Calculated properties

Q: What does scalar-relativistic r2SCAN give for a free pair of neutral copper and strontium atoms (minimum-energy electronic state among those found)?
A: The energy of the next electron configuration found above the lowest (1.5 Å apart) is 0.15 eV, the energy of the next electron configuration found above the lowest (1.6 Å apart) is 0.02 eV, the energy of the next electron configuration found above the lowest (1.8 Å apart) is 0.28 eV, the energy of the next electron configuration found above the lowest (2 Å apart) is 0.58 eV and the energy of the next electron configuration found above the lowest (2.2 Å apart) is 0.87 eV.

Q: What does GGA-PBEsol give for Sr-doped ferroelectric HfO₂ (Pca21, 6.25% cation substitution, 3.12% of O sites vacant for charge compensation) with dopants filling adjacent (001) cation planes one after another (σ = 0, Hf₃₀Sr₂O₆₂ simulation cell, monodomain, direction 1 = longest axis, direction 3 = +P defined from the fluorite structure) (remark: not checked against measurements)?
A: The piezoelectric constant d33 is -1.5 pm/V, the piezoelectric constant d31 is -0.6 pm/V, the piezoelectric constant d32 is -5.5 pm/V, the piezoelectric constant d15 is -1.7 pm/V, the piezoelectric constant d24 is 7.2 pm/V and the piezoelectric constant d33,f of a clamped film (along c) is -3.42 pm/V.

Task: estimate the r2SCAN on r2SCAN+rVV10 geometries result for a vacancy of O at the 180° domain wall on (100) in polar orthorhombic (Pca21) Hf0.5Zr0.5O2 (with the tetragonal pattern reversed and the polar layers in register, cations ordered in planes that alternate along c, charge +1, defect at (0.25, 0.75, 0.25) of the non-polar parent's cell, 3-fold O site, one defect per 51 Å² of wall, wall moving with oxygen crossing the cation plane) (remark: not checked against measurements).
Answer: barrier for the same area of wall without the defect 0.105 eV

Task: estimate the HSE06 on r2SCAN geometries result for an O atom (neighbours Zn at 1.90 Å (which has 4 O), Zn at 2.00 Å (3 O), Zn at 2.02 Å (5 O), In at 2.09 Å (6 O); 3.14 Å from the defect) at an O vacancy (charge +1; the missing O was bonded to 4 Zn; nearest metals Zn at 1.8 Å, Zn at 2.1 Å, Zn at 2.7 Å, Zn at 2.8 Å and Ga at 3.5 Å) in amorphous oxide with a metal composition of In:Ga:Zn = 1:3:6 (remark: not checked against measurements; a learned potential made the glass; this form is never the stable one in HSE06).
Answer: isotropic ¹⁷O hyperfine coupling -44.3 MHz, principal ¹⁷O hyperfine value (smallest in size) -36.5 MHz, principal ¹⁷O hyperfine value (middle in size) -36.7 MHz and principal ¹⁷O hyperfine value (largest in size) -59.6 MHz

Task: estimate the LAK on r2SCAN geometries result for a Zn atom (bonded to 4 O at 1.91 to 2.00 Å) (the higher in coupling of 2 such) in amorphous oxide with a metal composition of In:Ga:Zn = 4:2:3 (pristine, quenched model 3) (remark: such values missed their lab check; a learned potential made the glass).
Answer: quadrupole coupling C_Q of ⁶⁷Zn 18.5 MHz

Q: What does a collision-limit estimate on PBE0-D3(BJ) give for the gas-phase reaction ReI4 → ReI3 + I (remark: not checked against measurements; a ground state's spin is unsure)?
A: The log10 of an upper bound on the high-pressure rate constant in s⁻¹ (200 °C) is -5.6, the log10 of an upper bound on the high-pressure rate constant in s⁻¹ (300 °C) is -1.6 and the log10 of an upper bound on the high-pressure rate constant in s⁻¹ (400 °C) is 1.2.

Q: What does r2SCAN+rVV10 give for wurtzite Al0.75Sc0.25N with Ca on 2.08% of the cation sites and Zr on 2.08% of the cation sites (stress-free, one quasi-random Al34Sc12ZrCaN48 cell, lowest unconstrained path found for polarization reversal in 48 formula units)?
A: The volume per cation site (at the transition state) is 23.11 Å³, the c/a ratio (at the transition state) is 1.524 and the theoretical band gap (at the transition state) is 3.16 eV.

Q: What does scalar-relativistic CCSD(T) give for a free pair of neutral aluminum and hafnium atoms (head-on impact, CM-frame energies, lowest electronic state obtained) (remark: not checked against measurements; lacks spin-orbit coupling, which matters here; less sure, as one determinant describes the pair poorly)?
A: The distance of closest approach (at 1 eV) is 2.010 Å and the distance of closest approach (at 3 eV) is 1.857 Å.

Task: estimate the transition-state theory on PBE0-D3(BJ) result for the gas-phase reaction Rh(acac)3 + H2O → Rh(OH)(acac)2 + Hacac (acac: acetylacetonato) (remark: not checked against measurements; the saddle lies below the separated products; a lower saddle may have been missed; the barrier from the reactants' complex may be much higher).
Answer: log10 of the rate per molecule in s⁻¹ under 100 Pa of the co-reactant (200 °C) -8.5, log10 of the rate per molecule in s⁻¹ under 100 Pa of the co-reactant (300 °C) -6.5 and log10 of the rate per molecule in s⁻¹ under 100 Pa of the co-reactant (400 °C) -5.0

Q: What does HISS give for Sn_In with added H near the a-HfO₂/a-In₃GaZn₂O₈ interface (a-In₃GaZn₂O₈ side of interface 1, d = 1.5 Å) (remark: one site in one model; the same calculation in HSE06 missed its lab check)?
A: The transition level above valence band of amorphous In3GaZn2O8 (+2/0) is 3.02 eV.

Task: estimate the HSE result for a peroxy linkage formed by self-trapped holes (charge state +2) in an amorphous oxide of In and Zn in the atomic ratio 2:1 (on atoms within a few Å of an O site at the top of the valence band, originally bonded to Zn at 1.90 Å, Zn at 2.06 Å, In at 2.19 Å, In at 2.34 Å) (remark: a learned potential made the glass; not checked against measurements, and a related check on crystals missed; a single hole may be bound too weakly; one site in one model).
Answer: effective correlation energy U -1.04 eV

Q: What does r2SCAN+rVV10 give for a substrate-free ZrO₂ film 6 cation layers thick, cut parallel to the (110) plane of the tetragonal P42/nmc crystal (both surfaces with 1 × (2 Cl in place of one O) per 26 Å² cell each, indexed to a 3.6 Å × 3.6 Å × 5.2 Å cell) (remark: not checked against measurements; it may have no barrier to the lower form; only metastable)?
A: The mean bond length of Cl bound to 2 cations (at the face with the lower vacuum level) is 2.60 Å, the mean Bader charge of Cl bound to 2 cations (at the face with the lower vacuum level) is -0.64 e, the mean bond length of O bound to 2 cations (at the face with the lower vacuum level) is 1.90 Å, the mean Bader charge of O bound to 2 cations (at the face with the lower vacuum level) is -1.13 e, the mean bond length of O bound to 4 cations (at the face with the lower vacuum level) is 2.21 Å and the mean Bader charge of O bound to 4 cations (at the face with the lower vacuum level) is -1.36 e.

Q: What does PW6B95-D3(BJ)//ωB97X-D3(BJ) give for the reactant complex of the gas-phase oxidative addition RhCp(CO) + SiH2Cl2 → Rh(SiH2Cl)CpCl(CO) (spin multiplicity 1) (remark: not checked against measurements)?
A: The enthalpy at 298 K relative to the separated reactants is -72.1 kJ/mol.

Task: estimate the r2SCAN ΔSCF on r2SCAN+rVV10 geometries result for a surface Si atom (bonded to 3 N, and to Br of the adsorbate; 0.2 Å below the adsorbate-free surface's top heavy atom) beside reacted HBr (split into Br (on Si) and H (on N)) on clean β-Si₃N₄(0001) slab (θ = 0.67 nm⁻²) (remark: its lab check passed, but had no case like this; the surface is metastable, as it has a lower form; other products may be lower).
Answer: core-level Si 2p3/2 binding energy (from the vacuum level of the adsorbate-free surface, calibrated to one measured line) 107.60 eV, core-level Si 2p3/2 binding-energy shift (relative to the substrate's own line) 0.79 eV, initial-state part of the Si 2p3/2 shift (relative to the substrate's own line) 0.77 eV and final-state (screening) part of the Si 2p3/2 shift (relative to the substrate's own line) 0.02 eV

Task: estimate the PBEsol + Landauer transport result for Zn substituting for Cu at the (101)[010] symmetric tilt grain boundary in θ-CuAl₂ (areal solute density 1.08 atoms/nm²) (remark: the same calculation in r2SCAN missed its lab check on pure metals' clean boundaries; a lower structure of the clean boundary exists; the solute hardly binds there; the solute's site lies off the boundary plane; may not be converged).
Answer: specific resistance added to the clean boundary's 0.016 fΩ m², specific resistance 0.653 fΩ m², mean electron reflection probability 39.8 % and Landauer conductance per area 0.6088 ×10¹⁵ S/m²

Task: estimate the ωB97M-V//ωB97X-D3(BJ) result for gaseous Ru(PhEt)(dmbd) (name: (2,3-dimethylbutadiene)(ethylbenzene)ruthenium) (remark: not checked against measurements; the ion is at best metastable).
Answer: adiabatic electron affinity -0.65 eV and anion vertical detachment energy 0.21 eV